First-principles data

- La2Co7 [R-3m]: DFT-PBE formation energy per atom -0.02 eV atom⁻¹
- CrFe4Ra3O12 [C2]: PBE+U formation energy per atom -2.22 eV atom⁻¹
- FeMgK2H6 [Fm-3m], no spin: DFT-r2SCAN formation energy per atom -0.15 eV atom⁻¹
- Bi3NaO4Cl2 [Amm2]: HSE06+D3 formation energy per atom -1.45 eV atom⁻¹
- TiMgO3 [P-31c], no spin: r2SCAN+U formation energy per atom -3.17 eV atom⁻¹; vs measured: TiMgO3 (R-3): formation enthalpy -1573.6 kJ/mol, or -3.2619 eV/atom
- PdVAs [Pnma]: DFT-r2SCAN formation energy per atom -0.45 eV atom⁻¹
- Ra4SrO5 [R-3m]: DFT-HSE06 formation energy per atom -2.36 eV atom⁻¹
- RuScMg2O6 [P1]: DFT-r2SCAN formation energy per atom -2.53 eV atom⁻¹
- Ti2BiNaO6 [R-3]: r2SCAN+rVV10 formation energy per atom -2.66 eV atom⁻¹
- Ba2Be2SnO6 [R-3m]: DFT-HSE06 formation energy per atom -2.53 eV atom⁻¹
- OH2Br2Cl2 [Cm]: optB86b-vdW formation energy per atom -0.49 eV atom⁻¹
- NaO2 [Pnnm]: DFT-PBE formation energy per atom -0.79 eV atom⁻¹; vs measured: NaO2 (Fm-3m): formation enthalpy -61.9 kcal/mol (single crystal, 298 K)
- Sn2BiSe2I3 [Cmc21]: r2SCAN+rVV10 formation energy per atom -0.48 eV atom⁻¹
- Ag2Rb6OS [Fm-3m]: DFT-HSE06 formation energy per atom -0.51 eV atom⁻¹
- TiCsF4 [Pmma]: r2SCAN+rVV10 formation energy per atom -3.57 eV atom⁻¹
- Be3Ru4Co2V3 [P-3m1]: DFT-r2SCAN formation energy per atom -0.35 eV atom⁻¹